First-principles data

## wolframite-type nickel(II) tungstate(001) slab, t_film = 5.0 Å
DFT-PBE results
mean distance to the nearest neighbour: 1.808 Å
distance between the film's outermost nuclei: 4.267 Å
shortest distance between two atoms: 1.787 Å

## PtNiGeSi(010) slab (Pmn21), t_film = 10.8 Å
DFT-PBEsol results
mean distance to the nearest neighbour: 2.370 Å
distance between the film's outermost nuclei: 9.968 Å
shortest distance between two atoms: 2.338 Å

## GaAlNP(11-20) slab (P3m1), t_film = 7.1 Å
DFT-PBE results
mean distance to the nearest neighbour: 1.983 Å
distance between the film's outermost nuclei: 6.369 Å
shortest distance between two atoms: 1.807 Å

## NiMn(10-10) slab (R-3m), t_film = 4.9 Å
DFT-PBEsol results
remark: doubtful
mean distance to the nearest neighbour: 2.314 Å
distance between the film's outermost nuclei: 4.080 Å
shortest distance between two atoms: 2.253 Å

## FeNiB2(100) slab (Pmn21), t_film = 4.6 Å
DFT-PBE results
remark: doubtful
mean distance to the nearest neighbour: 1.943 Å
distance between the film's outermost nuclei: 3.154 Å
shortest distance between two atoms: 1.817 Å

## rock-salt PbSe (Fm-3m), (110) surface, 14.9 Å film
DFT (LDA) results
mean distance to the nearest neighbour: 2.922 Å
distance between the film's outermost nuclei: 12.70 Å
shortest distance between two atoms: 2.862 Å

## hafnium germanate (HfGeO4) (I41/a), (001) face, t_film = 7.8 Å
DFT-PBEsol results
mean distance to the nearest neighbour: 1.832 Å
distance between the film's outermost nuclei: 6.997 Å
shortest distance between two atoms: 1.781 Å

## tetragonal tungstic oxide(100) slab (P4/ncc), t_film = 7.9 Å
DFT-PBEsol results
mean distance to the nearest neighbour: 1.784 Å
distance between the film's outermost nuclei: 7.993 Å
shortest distance between two atoms: 1.713 Å

## CoNiGeSi(100) slab (P21), t_film = 4.6 Å
DFT-PBE results
mean distance to the nearest neighbour: 2.286 Å
distance between the film's outermost nuclei: 2.694 Å
shortest distance between two atoms: 2.278 Å

## PdNiSi (P-62m), (10-10) surface, 10.6 Å film
DFT-PBE results
mean distance to the nearest neighbour: 2.351 Å
distance between the film's outermost nuclei: 9.288 Å
shortest distance between two atoms: 2.282 Å

## tetragonal AGS(110) slab, t_film = 6.1 Å
DFT-PBE results
mean distance to the nearest neighbour: 2.305 Å
distance between the film's outermost nuclei: 4.854 Å
shortest distance between two atoms: 2.186 Å

## ordered Hf0.5Zr0.5Te0.75Se0.75S0.5, atomically thin sheet
DFT-PBE results
mean distance to the nearest neighbour: 2.650 Å
height between the outermost atoms: 3.804 Å
lattice constant a: 7.587 Å
lattice constant b: 7.628 Å
mean distance from S to its 3 nearest neighbours: 2.549 Å
mean distance from Te to its 3 nearest neighbours: 2.919 Å

## ZnIn2(101) slab (I4/mcm), t_film = 4.4 Å
DFT-PBE results
mean distance to the nearest neighbour: 2.828 Å
distance between the film's outermost nuclei: 3.243 Å
shortest distance between two atoms: 2.673 Å

## ScCd3(0001) slab (P63/mmc), t_film = 9.8 Å
DFT-PBE results
mean distance to the nearest neighbour: 3.053 Å
distance between the film's outermost nuclei: 7.600 Å
shortest distance between two atoms: 3.028 Å

## molybdenum digermanide (MoGe2) (Pnma), (100) face, t_film = 6.3 Å
DFT-PBEsol results
mean distance to the nearest neighbour: 2.566 Å
distance between the film's outermost nuclei: 5.340 Å
shortest distance between two atoms: 2.549 Å

## Ge3C(11-20) slab (P3m1), t_film = 7.2 Å
DFT-PBEsol results
mean distance to the nearest neighbour: 2.127 Å
distance between the film's outermost nuclei: 7.111 Å
shortest distance between two atoms: 1.862 Å

## CuAlTe2 (I-42d), (110) surface, 6.4 Å film
DFT-PBEsol results
mean distance to the nearest neighbour: 2.547 Å
distance between the film's outermost nuclei: 4.875 Å
shortest distance between two atoms: 2.513 Å

## RbO3Cl(11-20) slab (R3m), t_film = 6.1 Å
DFT-PBE results
mean distance to the nearest neighbour: 1.799 Å
distance between the film's outermost nuclei: 4.816 Å
shortest distance between two atoms: 1.514 Å

## WMoS2Se2 (Cm), sheet, 3 layers
PBE+D3(BJ) results
mean distance to the nearest neighbour: 2.443 Å
height between the outermost atoms: 15.93 Å
mean spacing of the layers: 6.235 Å

## ordered Ta0.5Nb0.5(100) slab (P21/m), t_film = 5.6 Å
DFT-PBEsol results
mean distance to the nearest neighbour: 2.663 Å
distance between the film's outermost nuclei: 4.233 Å
shortest distance between two atoms: 2.629 Å

## zabuyelite (Li2CO3) (C2/c), (001) surface, 11.5 Å film
DFT-PBE results
mean distance to the nearest neighbour: 1.497 Å
distance between the film's outermost nuclei: 9.112 Å
shortest distance between two atoms: 1.287 Å

## rock-salt niobium(IV) carbide(001) slab (Fm-3m), t_film = 17.8 Å
DFT-PBEsol results
mean distance to the nearest neighbour: 2.185 Å
distance between the film's outermost nuclei: 15.69 Å
shortest distance between two atoms: 2.082 Å

## alpha-nickel monosulfide(10-10) slab (P63/mmc), t_film = 9.0 Å
DFT-PBE results
mean distance to the nearest neighbour: 2.338 Å
distance between the film's outermost nuclei: 7.833 Å
shortest distance between two atoms: 2.325 Å

## B2 cobalt aluminide(110) slab, t_film = 12.1 Å
DFT-PBE results
mean distance to the nearest neighbour: 2.440 Å
distance between the film's outermost nuclei: 10.29 Å
shortest distance between two atoms: 2.398 Å